Computed values

r2SCAN meta-GGA gives hexagonal NiSrGe in #194 an incompressibility of 67 GPa.
r2SCAN+U predicts that monoclinic Co<sub>2</sub>CaO<sub>4</sub> in #10 (no spin) has an incompressibility of 165 GPa.
r2SCAN+rVV10 gives cubic Pt<sub>3</sub>Nd<sub>3</sub>Sb<sub>4</sub> in #220 an incompressibility of 89 GPa.
r2SCAN meta-GGA gives tetragonal PdCaBN in #129 an incompressibility of 128 GPa.
DFT (PBE) gives orthorhombic SnCoEr in #62 an incompressibility of 99 GPa.
r2SCAN meta-GGA gives W3ReB2 in Fmm2 (no spin) an incompressibility of 361 GPa.
r2SCAN meta-GGA gives trigonal Mg<sub>3</sub>YLu<sub>2</sub> in #164 an incompressibility of 46 GPa.
r2SCAN meta-GGA predicts that cubic AlZnSc<sub>6</sub>N<sub>2</sub> in #225 has an incompressibility of 115 GPa.
r2SCAN+rVV10 gives gamma-PbCsI<sub>3</sub> in #62 an incompressibility of 15 GPa. When it is measured, the bulk modulus is 27.7 GPa (orthorhombic Pnma, 298 K, synchrotron XRD).
r2SCAN meta-GGA predicts that orthorhombic GaCuLa in #62 has an incompressibility of 59 GPa.
r2SCAN meta-GGA gives orthorhombic In<sub>4</sub>PtLa in #63 an incompressibility of 77 GPa.
r2SCAN meta-GGA predicts that cubic TaNaO<sub>3</sub> in #204 has an incompressibility of 147 GPa.
r2SCAN+rVV10 predicts that orthorhombic HgPrTlTe<sub>3</sub> in #62 has an incompressibility of 27 GPa.
r2SCAN+rVV10 predicts that rhombohedral HoOF has an incompressibility of 163 GPa.
r2SCAN meta-GGA gives tetragonal NiMo<sub>4</sub>SiB<sub>2</sub> in #140 an incompressibility of 278 GPa.
r2SCAN meta-GGA predicts that orthorhombic Al<sub>2</sub>PdEu in #63 has an incompressibility of 59 GPa.